With r2SCAN, we obtain for an H-occupied O vacancy in amorphous In-W oxide with In:W = 5:1 (q = 0, d(H–In) = 1.80 Å, 2.07 Å, d_min(H···O) = 2.42 Å) (remark: a learned potential made the glass) a Bader charge on H of -0.39 e.
Calculations on an O vacancy holding one H in amorphous In-Si-Zn oxide (In:Si:Zn = 3:1:2) (charge 0, with H bonded to Si at 1.50 Å, In at 2.31 Å, and 2.47 Å from the nearest O) with r2SCAN (remark: a learned potential made the glass) yield a Bader charge on H of -0.74 e.
Calculations on the H interstitial at a 1SSF(3,1) on (0001) in CSi (P6₃mc, #186) (4H polytype, Zhdanov stacking sequence running towards the silicon face, in the +1 charge state) with r²SCAN (VASP) (remark: a relaxation didn't converge) yield a Bader atomic charge of H, minimum-energy site close to the fault's middle of 0.0 e and a shortest H–C distance at the lowest-energy site near the fault centre of 1.114 Å.
With r2SCAN, we obtain for an excess hydrogen atom in a-Ti₄₇N₃₃O₂₀ (one structural model, energetically preferred site, distances to Ti: 2.00, 2.00, 2.02, 2.40 Å) (remark: a learned potential made the glass) a H Bader charge of -0.69 e, an estimated hydrogen partial volume v_H of 0.6 Å3 and a greatest distance moved by a host atom (one of the titanium atoms) of 0.12 Å.